Simulation summary

r²SCAN+rVV10 run on CoScZn [P31m, No. 157], platinum substitutional on cobalt (next to 6 Sc and 3 Zn), sublattice concentration 1/9 finished: substitutional energy = -2.33 eV
HSE06 run on MgTe₄Zn₃ [Amm2, No. 38], copper substitutional on zinc (site 2 of 2), sublattice concentration 1/12 finished: substitutional energy = 1.65 eV
PBEsol run on Ba₆SSe₅ [C2/m, No. 12], antimony substitutional on selenium (site 2 of 3), sublattice concentration 1/20 finished: substitutional energy = 3.36 eV
optB88-vdW run on MoNTa [P4/nmm, No. 129], rhenium substitutional on tantalum, sublattice concentration 1/8 (remark: doubtful: it includes the strain energy of another functional's geometry) finished: substitutional energy = 3.35 eV
r²SCAN+SOC run on Mg2YGe2 [I4/mmm], La substituting for Y, 1 in 5 finished: substitutional energy = -0.56 eV
LDA run on open-framework silicon (Si24), titanium at a substitutional site (site 3 of 3), sublattice concentration 1/36 (remark: doubtful: it includes the strain energy of another functional's geometry) finished: substitutional energy = 2.42 eV
vdW-DF2 run on Ba₂BiCaO₆ [R3̄, No. 148], cadmium substitutional on calcium, sublattice concentration 1/4 (remark: doubtful: it includes the strain energy of another functional's geometry) finished: substitutional energy = 4.84 eV
HSE06 run on SC16 gallium arsenide, lead substitutional on gallium, sublattice concentration 1/16 (remark: doubtful: it includes the strain energy of another functional's geometry) finished: substitutional energy = 1.41 eV